r²SCAN predicts that Ba$_2$YCu$_4$O$_8$ (Y-124) (Cmmm) has a Ba 5p PDOS per atom integrated over occupied states of 5.9, a mean energy of the filled barium 5p states measured from the Fermi level of -11.38 eV, an Y 4d PDOS per atom integrated over occupied states of 1.2, a mean energy of the filled yttrium 4d states measured from the Fermi level of -3.73 eV, a Cu 3d PDOS per atom integrated over occupied states of 9.2 and a mean energy of the filled copper 3d states measured from the Fermi level of -2.86 eV.
r²SCAN gives Ba$_2$Ga$_3$Si (P-6m2) a Si 3p PDOS per atom integrated over occupied states of 3.3 and a mean energy of the filled silicon 3p states measured from the Fermi level of -2.80 eV.
r²SCAN gives Li$_2$BaMg(PO$_4$)$_2$ (P-3) a Ba 5p PDOS per atom integrated over occupied states of 5.9, a Ba 5p-band center vs. VBM (occupied states) of -9.90 eV, a P 3p PDOS per atom integrated over occupied states of 1.1, a P 3p-band center vs. VBM (occupied states) of -4.75 eV, an O 2p PDOS per atom integrated over occupied states of 5.2 and an O 2p-band center vs. VBM (occupied states) of -2.42 eV.
r²SCAN predicts that Sc$_2$Cu$_2$Bi (P4/mbm) has a Bi 6p PDOS per atom integrated over occupied states of 4.0 and a mean energy of the filled bismuth 6p states measured from the Fermi level of -3.41 eV.
r²SCAN predicts that Li3SmSb2 (P-3m1) has a Sm 5d PDOS per atom integrated over occupied states of 2.0, a Sb 5s PDOS per atom integrated over occupied states of 1.6, a mean energy of the filled antimony 5s states measured from the Fermi level of -9.36 eV, a Sb 5p PDOS per atom integrated over occupied states of 4.4 and a mean energy of the filled antimony 5p states measured from the Fermi level of -2.50 eV.
r²SCAN predicts that Na$_3$Al(SO$_4$)$_3$ (R-3) has an Al 3p PDOS per atom integrated over occupied states of 0.8, an Al 3p-band center vs. VBM (occupied states) of -6.77 eV, a S 3p PDOS per atom integrated over occupied states of 1.2, a S 3p-band center vs. VBM (occupied states) of -6.09 eV, an O 2p PDOS per atom integrated over occupied states of 4.9 and an O 2p-band center vs. VBM (occupied states) of -2.77 eV.
r2SCAN+rVV10 predicts that K6AuCl5 (C2/m) has a K 3p PDOS per atom integrated over occupied states of 6.0, a K 3p-band center vs. VBM (occupied states) of -12.11 eV, an Au 5d PDOS per atom integrated over occupied states of 9.9, an Au 5d-band center vs. VBM (occupied states) of -0.89 eV, a Cl 3p PDOS per atom integrated over occupied states of 5.8 and a Cl 3p-band center vs. VBM (occupied states) of -1.71 eV.
r²SCAN predicts that RhPd$_3$Si$_4$ (Pm) has a Rh 4d PDOS per atom integrated over occupied states of 8.4, a mean energy of the filled rhodium 4d states measured from the Fermi level of -3.61 eV, a Pd 4d PDOS per atom integrated over occupied states of 9.2, a mean energy of the filled palladium 4d states measured from the Fermi level of -4.56 eV, a Si 3p PDOS per atom integrated over occupied states of 2.7 and a mean energy of the filled silicon 3p states measured from the Fermi level of -4.42 eV.
r2SCAN+rVV10 predicts that Tl$_3$Er$_2$SbS$_6$ (C2/m) has a Sb 5p PDOS per atom integrated over occupied states of 2.2, a S 3p PDOS per atom integrated over occupied states of 4.7 and a S 3p-band center vs. VBM (occupied states) of -2.67 eV.
r²SCAN gives VRu$_2$Ir (P1) a V 3d PDOS per atom integrated over occupied states of 3.8, a mean energy of the filled vanadium 3d states measured from the Fermi level of -2.22 eV, a Ru 4d PDOS per atom integrated over occupied states of 7.2, a mean energy of the filled ruthenium 4d states measured from the Fermi level of -3.01 eV, an Ir 5d PDOS per atom integrated over occupied states of 7.8 and a mean energy of the filled iridium 5d states measured from the Fermi level of -3.89 eV.
r²SCAN gives NiCu$_4$Al$_5$ (C2/m) a Ni 3d PDOS per atom integrated over occupied states of 9.0, a mean energy of the filled nickel 3d states measured from the Fermi level of -2.28 eV, a Cu 3d PDOS per atom integrated over occupied states of 9.7, a mean energy of the filled copper 3d states measured from the Fermi level of -4.10 eV, an Al 3p PDOS per atom integrated over occupied states of 2.4 and a mean energy of the filled aluminum 3p states measured from the Fermi level of -4.07 eV.
r²SCAN predicts that Hf$_3$Co$_2$Rh (P4/mmm) has a Hf 5d PDOS per atom integrated over occupied states of 3.1, a mean energy of the filled hafnium 5d states measured from the Fermi level of -2.84 eV, a Co 3d PDOS per atom integrated over occupied states of 7.7, a mean energy of the filled cobalt 3d states measured from the Fermi level of -2.65 eV, a Rh 4d PDOS per atom integrated over occupied states of 8.3 and a mean energy of the filled rhodium 4d states measured from the Fermi level of -3.48 eV.
r²SCAN gives Na2TiSi4O11·2H2O (P21/c) a Ti 3d PDOS per atom integrated over occupied states of 1.9, a Ti 3d-band center vs. VBM (occupied states) of -3.10 eV, a H 1s PDOS per atom integrated over occupied states of 0.4, a H 1s-band center vs. VBM (occupied states) of -6.37 eV, a Si 3p PDOS per atom integrated over occupied states of 0.9 and a Si 3p-band center vs. VBM (occupied states) of -4.46 eV.
r2SCAN+U gives Sr3MnTiO7 (I4mm) a Mn 3d PDOS per atom integrated over occupied states of 4.8, a Mn 3d-band center vs. VBM (occupied states) of -4.06 eV, a Ti 3d PDOS per atom integrated over occupied states of 1.9, a Ti 3d-band center vs. VBM (occupied states) of -3.24 eV, an O 2p PDOS per atom integrated over occupied states of 5.1 and an O 2p-band center vs. VBM (occupied states) of -2.05 eV.
r²SCAN gives PbBi2Nb2O9 (I4/mmm) a Pb 6s PDOS per atom integrated over occupied states of 1.9, a Pb 6s-band center vs. VBM (occupied states) of -5.53 eV, a Pb 6p PDOS per atom integrated over occupied states of 0.8, a Pb 6p-band center vs. VBM (occupied states) of -3.54 eV, a Bi 6s PDOS per atom integrated over occupied states of 1.8 and a Bi 6s-band center vs. VBM (occupied states) of -9.31 eV.
r²SCAN predicts that LaNi$_2$Ga$_2$ (P4/nmm) has a Ga 4s PDOS per atom integrated over occupied states of 1.2, a mean energy of the filled gallium 4s states measured from the Fermi level of -6.61 eV, a Ga 4p PDOS per atom integrated over occupied states of 2.3 and a mean energy of the filled gallium 4p states measured from the Fermi level of -2.78 eV.
r2SCAN+rVV10 gives Cs$_2$RbYBr$_6$ (P2$_1$/c) a Cs 5p PDOS per atom integrated over occupied states of 6.0, a Cs 5p-band center vs. VBM (occupied states) of -6.28 eV, a Rb 4p PDOS per atom integrated over occupied states of 6.0, a Rb 4p-band center vs. VBM (occupied states) of -8.81 eV, an Y 4d PDOS per atom integrated over occupied states of 1.7 and a Br 4p PDOS per atom integrated over occupied states of 5.6.
r2SCAN+rVV10 gives FeTaTe$_4$ (C2/m) a Fe 3d PDOS per atom integrated over occupied states of 6.9, a mean energy of the filled iron 3d states measured from the Fermi level of -2.52 eV, a Ta 5d PDOS per atom integrated over occupied states of 4.1, a mean energy of the filled tantalum 5d states measured from the Fermi level of -2.86 eV, a Te 5s PDOS per atom integrated over occupied states of 1.8 and a mean energy of the filled tellurium 5s states measured from the Fermi level of -11.67 eV.
r²SCAN predicts that FeNi$_3$Pt$_4$ (I4/mmm) has a Fe 3d PDOS per atom integrated over occupied states of 6.4, a mean energy of the filled iron 3d states measured from the Fermi level of -3.93 eV, a Ni 3d PDOS per atom integrated over occupied states of 8.7, a mean energy of the filled nickel 3d states measured from the Fermi level of -2.09 eV, a Pt 5d PDOS per atom integrated over occupied states of 9.0 and a mean energy of the filled platinum 5d states measured from the Fermi level of -3.78 eV.
r2SCAN+rVV10 gives K$_3$PdCl$_5$ (P4/mbm) a K 3p PDOS per atom integrated over occupied states of 6.0, a K 3p-band center vs. VBM (occupied states) of -12.05 eV, a Pd 4d PDOS per atom integrated over occupied states of 8.8, a Pd 4d-band center vs. VBM (occupied states) of -1.68 eV, a Cl 3p PDOS per atom integrated over occupied states of 5.6 and a Cl 3p-band center vs. VBM (occupied states) of -2.00 eV.
r²SCAN gives Cr$_3$B$_4$ (Immm) a Cr 3d PDOS per atom integrated over occupied states of 5.1, a mean energy of the filled chromium 3d states measured from the Fermi level of -2.71 eV, a B 2p PDOS per atom integrated over occupied states of 2.6 and a mean energy of the filled boron 2p states measured from the Fermi level of -5.51 eV.
r²SCAN predicts that ScHf$_2$ZnN (P4/mmm) has a Sc 3d PDOS per atom integrated over occupied states of 1.9, a mean energy of the filled scandium 3d states measured from the Fermi level of -2.20 eV, a Hf 5d PDOS per atom integrated over occupied states of 3.1, a mean energy of the filled hafnium 5d states measured from the Fermi level of -2.41 eV, a Zn 3d PDOS per atom integrated over occupied states of 9.9 and a mean energy of the filled zinc 3d states measured from the Fermi level of -7.15 eV.
r2SCAN+rVV10 predicts that K$_4$PaPu$_3$Te$_8$ (R-3m) has a Pu 5f PDOS per atom integrated over occupied states of 5.5, a mean energy of the filled plutonium 5f states measured from the Fermi level of -1.02 eV, a Te 5s PDOS per atom integrated over occupied states of 1.7, a mean energy of the filled tellurium 5s states measured from the Fermi level of -11.28 eV, a Te 5p PDOS per atom integrated over occupied states of 4.6 and a mean energy of the filled tellurium 5p states measured from the Fermi level of -2.88 eV.
r2SCAN+rVV10 predicts that CsNaZrSe$_3$ (Cmcm) has a Cs 5p PDOS per atom integrated over occupied states of 6.0, a Cs 5p-band center vs. VBM (occupied states) of -7.86 eV, a Zr 4d PDOS per atom integrated over occupied states of 2.7, a Se 4p PDOS per atom integrated over occupied states of 4.9 and a Se 4p-band center vs. VBM (occupied states) of -1.54 eV.
r2SCAN+U gives Cd$_2$PtPuO$_6$ (C2/m) a Cd 4d PDOS per atom integrated over occupied states of 9.9, a mean energy of the filled cadmium 4d states measured from the Fermi level of -7.72 eV, a Pt 5d PDOS per atom integrated over occupied states of 8.0, a mean energy of the filled platinum 5d states measured from the Fermi level of -2.60 eV, a Pu 6d PDOS per atom integrated over occupied states of 1.6 and a mean energy of the filled plutonium 6d states measured from the Fermi level of -4.55 eV.
r²SCAN predicts that Ca$_2$PdPt$_2$ (C2/c) has a Pd 4d PDOS per atom integrated over occupied states of 9.5, a mean energy of the filled palladium 4d states measured from the Fermi level of -2.59 eV, a Pt 5d PDOS per atom integrated over occupied states of 9.3 and a mean energy of the filled platinum 5d states measured from the Fermi level of -2.88 eV.
r2SCAN+U gives Ra$_2$UO$_4$ (Pbam) a U 6d PDOS per atom integrated over occupied states of 1.5, a U 6d-band center vs. VBM (occupied states) of -4.52 eV, a U 5f PDOS per atom integrated over occupied states of 2.8, a U 5f-band center vs. VBM (occupied states) of -1.27 eV, an O 2p PDOS per atom integrated over occupied states of 5.0 and an O 2p-band center vs. VBM (occupied states) of -3.86 eV.
r²SCAN predicts that Sr6ZnIn3 (P21/m) has a Zn 3d PDOS per atom integrated over occupied states of 10, a mean energy of the filled zinc 3d states measured from the Fermi level of -7.16 eV, an In 5s PDOS per atom integrated over occupied states of 1.6, a mean energy of the filled indium 5s states measured from the Fermi level of -5.12 eV, an In 5p PDOS per atom integrated over occupied states of 3.1 and a mean energy of the filled indium 5p states measured from the Fermi level of -1.17 eV.
r²SCAN predicts that Cs$_2$RbScF$_6$ (Fm-3m) has a Cs 5p PDOS per atom integrated over occupied states of 5.9, a Cs 5p-band center vs. VBM (occupied states) of -4.62 eV, a Rb 4p PDOS per atom integrated over occupied states of 6.0, a Rb 4p-band center vs. VBM (occupied states) of -6.48 eV, a Sc 3d PDOS per atom integrated over occupied states of 1.1 and a Sc 3d-band center vs. VBM (occupied states) of -1.34 eV.
r2SCAN+rVV10 gives La$_2$SnN (Cccm) a Sn 5p PDOS per atom integrated over occupied states of 2.8, a mean energy of the filled tin 5p states measured from the Fermi level of -1.37 eV, a N 2p PDOS per atom integrated over occupied states of 3.7 and a mean energy of the filled nitrogen 2p states measured from the Fermi level of -2.94 eV.
r²SCAN gives NaZn(SO4)F (C2/c) a F 2p PDOS per atom integrated over occupied states of 5.8 and a F 2p-band center vs. VBM (occupied states) of -3.22 eV.
r²SCAN gives SrPd$_2$Al$_5$ (Immm) a Pd 4d PDOS per atom integrated over occupied states of 9.3, a mean energy of the filled palladium 4d states measured from the Fermi level of -4.20 eV, an Al 3p PDOS per atom integrated over occupied states of 2.2 and a mean energy of the filled aluminum 3p states measured from the Fermi level of -3.19 eV.